Compound  Symmetry  Theory  Result  experiment
Dy₂Se₂S  #71  r2SCAN+rVV10  calculated density 6.29 g/cm3; energy above the lowest-energy combination of other phases 40 meV per atom  -
ferroelectric lithium niobate  -  HSE  calculated E_gap 5.04 eV  band gap 4.0 eV (trigonal)
Ge2As2Se5  P-3m1  the study of doping limits (r2SCAN+rVV10, against HSE06's band edges)  n-type doping limit below the CBM 1.13 eV; E_F − E_V at the p-type doping limit 0.20 eV; doping limit (lesser of n-type and p-type) 0.20 eV  -
SrWN₃  #15  r²SCAN  effective static dielectric constant seen by a point charge 15.2  -
Ba₄O₃(OH)₂  #164  r²SCAN  magnetization M 0.00 Bohr magnetons per atom  -
NdCr₂Ge₂N  #123  r2SCAN, with faces that a learned potential relaxed and DFT didn't  formation energy of a 5 nm nanoparticle from MLIP-relaxed slabs (no DFT relaxation) -0.461 eV/atom  -
potassium tungstate (K₂WO₄)  #12  HSE  calculated E_gap 6.20 eV  -
Gd₂BiN  #129  r²SCAN  G 31 GPa; Young's modulus E 82 GPa  -